## Nb$_2$TiZnO$_8$ (space group P2), neutral missing oxygen atom (site 3 of 4), 24 atoms per supercell
HSE06 hybrid DFT results
theoretical widest gap near the Fermi level: 2.640 eV
theoretical gap between filled and empty levels: 1.230 eV

## InGa4AlSb6 (space group P2)
HSE06 hybrid DFT results
theoretical widest gap near the Fermi level: 0.858 eV
theoretical gap between filled and empty levels: 0.858 eV

## ordered Mg$_{0.5}$Zn$_{0.5}$O (space group Pmc2$_1$), neutral missing oxygen atom (site 1 of 2), 32 atoms per supercell
r2SCAN0 results
theoretical widest gap near the Fermi level: 4.300 eV
theoretical gap between filled and empty levels: 4.300 eV
experiment: Mg0.5Zn0.5O (alloy): band gap = 4.5 eV (film, metastable solid solution)

## KAu2PSe4 (space group I222, no. 23)
DD-r2SCANH results
theoretical widest gap near the Fermi level: 2.155 eV
theoretical gap between filled and empty levels: 2.155 eV

## CaCs$_2$F$_4$ (space group I4/mmm), rubidium-for-cesium substitution, 1 of 10 replaced
HSE06 hybrid DFT results
theoretical widest gap near the Fermi level: 8.169 eV
theoretical gap between filled and empty levels: 8.169 eV

## Ga6Al2P5Sb3 (space group R3m)
PBEsol0 results
theoretical widest gap near the Fermi level: 0.886 eV
theoretical gap between filled and empty levels: 0.886 eV

## potassium niobium oxide (KNbO$_3$) (space group Pm), arsenic-for-niobium substitution, 1 of 8 replaced
optB88-vdW results
remark: doubtful: the cells may differ in a second way, such as a distortion that only some of them made, so their differences needn't come from the stated change
theoretical widest gap near the Fermi level: 1.807 eV
theoretical gap between filled and empty levels: 1.807 eV

## V$_2$MgP$_2$O$_{10}$ (space group C2/m), chromium-for-vanadium substitution, 1 of 6 replaced
HSEsol results
remark: doubtful
theoretical widest gap near the Fermi level: 2.432 eV

## AlSiP3 (space group Pnma), As substituting for P (2-fold site), 1 in 24
CAM-B3LYP results
theoretical widest gap near the Fermi level: 3.363 eV
theoretical gap between filled and empty levels: 3.363 eV

## CsTlIn2I4 (space group P2/m)
HSE06 hybrid DFT results
theoretical widest gap near the Fermi level: 2.430 eV
theoretical gap between filled and empty levels: 2.430 eV

## Ga$_4$CaO$_7$ (space group C2/c), lead-for-gallium substitution (site 2 of 2), 1 of 8 replaced
OFR2 results
theoretical widest gap near the Fermi level: 1.333 eV
theoretical gap between filled and empty levels: 0.000 eV

## Nb$_2$ZrMgO$_8$ (space group C2), neutral missing oxygen atom (site 2 of 4), 24 atoms per supercell
DD-r2SCANH results
theoretical widest gap near the Fermi level: 2.752 eV
theoretical gap between filled and empty levels: 2.356 eV